SC16 GaAs [Pa-3], +1% uniaxial strain along [110]; DFT-r2SCAN; density: 5.662 g/cc; mean nearest-neighbour distance: 2.415 Å; minimum first-shell distance around As: 2.413 Å; distance from arsenic to the furthest atom in its first coordination sphere: 2.528 Å; mean transverse normal strain: -0.201 %; vs measured: unstrained GaAs (F-43m): density 5.32 g/cm³ (semi-insulating)
ZnSnS2 [Pmmm]; DFT-r2SCAN; density: 5.069 g/cc; mean nearest-neighbour distance: 2.616 Å; lattice parameter along the a axis: 3.735 Å; length of lattice vector b: 5.612 Å; c-axis lattice parameter: 11.64 Å; average distance from the Zn site to its 6 nearest neighbors: 2.628 Å
GaRe2C [P6_3/mmc]; DFT-r2SCAN; density: 15.12 g/cc; mean nearest-neighbour distance: 2.285 Å; lattice parameter along the a axis: 2.865 Å; c-axis lattice parameter: 14.04 Å; average distance from the Re site to its 3 nearest neighbors: 2.144 Å
Bi2O5 [C2/c]; DFT-r2SCAN; density: 8.722 g/cc; mean nearest-neighbour distance: 2.082 Å; lattice parameter along the a axis: 13.50 Å; length of lattice vector b: 5.038 Å; c-axis lattice parameter: 5.764 Å; lattice parameter β (conventional cell): 104.6 °